Simulation summary

Compound; Symmetry; System; Theory; Remark; Formation energy [eV per atom]
CdI3; C2; -; DFT-r2SCAN; -; -0.7
TaCo₄Ga₃; I4/mmm, #139; -; mBEEF; doubtful: it includes the strain energy of another functional's geometry; -0.4
ZrPtS4; P-1; -; rVV10; -; -1.0
Hf₂ZrSnO₈; P-42m, #111; -; TPSS; -; -3.1
CoAgSn₂; P-3m1, #164; -; DFT (LDA); doubtful: it includes the strain energy of another functional's geometry; 0.0
RbKHgSb; F-43m, #216; -; MS-B86bl; -; -0.2
TiNi₅; C2/m, #12; -; r2SCAN+rVV10; doubtful: it includes the strain energy of another functional's geometry; -0.2
Sc2OsCu; P4/mmm; -; DFT-HSE06; -; -0.5
Hf₂CoNiSi₂Ge₂; P1, #1; P1 order with 38% unlike pairs; DFT-r2SCAN; -; -0.5
TaW4MoP6; P3m1; -; DFT-r2SCAN; -; 0.1
Mg7Bi2; P-31m; -; DFT-PBEsol; -; 0.0
Mg2ZnHgTe4; Aem2; -; DFT-HSE06; -; -0.7
Sc2Rh6B; Fm-3m; -; DFT-HSE06; doubtful: it includes the strain energy of another functional's geometry; -1.0
VIn₃O₆; R3, #146; spins ferromagnetic; DFT-r2SCAN; doubtful: it includes the strain energy of another functional's geometry; -2.0
WCo₂Cu; I4/mmm, #139; -; DFT-r2SCAN; -; 0.2
NbCoNiCu; Pmmm, #47; -; SevenNet-0 (machine-learned potential); doubtful: it relaxed to a cell whose proportions differ from the given one's by over 8%; 0.0